First-principles data

crystal, symmetry, method, result
KAlSiTe₄, #23, r2SCAN+rVV10, magnetization M 0.0 μB per atom
AcTeBr, #129, DFT (r2SCAN), density 7.17 g cm⁻³; energy relative to competing phases 18 meV atom⁻¹; cohesive energy Ec 4.51 eV/atom
SiPCl, #164, r2SCAN+rVV10, magnetization M 0.0 μB per atom
BaPt₃Al₂, #191, "phonons alone in PBEsol, at 300 K", electron MFP at 300 K 9.2 nm
Sr₂ZnP₂, #187, DFT (PBE), magnetization M 0.0 μB per atom
NaTl₃Se₄, #97, r2SCAN+rVV10, low-frequency dielectric constant 30
Sc₃Ti₂N₅, #166, DFT (r2SCAN), "smallest principal value of ħω_p 3.18 eV; planar-surface αs 52 %; Q_LSP (−ε′/ε″) at 633 nm 0.00; power reflection coefficient at 633 nm 17 %; T_vis (daylight, 10 nm thick film) 69 %; polarization-dependent reflectance difference (633 nm) 3 points"
Ba₂GeC₃H₂, #166, DFT (r2SCAN), formation energy per atom -0.4 eV/atom
AgSe₂, #205, PBEsol with the coupling to phonons, γ 6.03 mJ/(mol K²)
PrBr₃, #176, "PBEsol, quasi-harmonic to first order", average linear thermal expansion coefficient at 300 K (PBEsol) 19.4 ×10⁻⁶ K⁻¹; thermodynamic Gruneisen parameter γth from PBEsol at T = 300 K 1.34
CeZr2O6, Immm, hybrid DFT (HSE06), calculated Eg 3.8 eV
Li₂CaTiO₄, #121, DD-r2SCANH, Eg^dir − Eg (DD-r2SCANH) 0.00 eV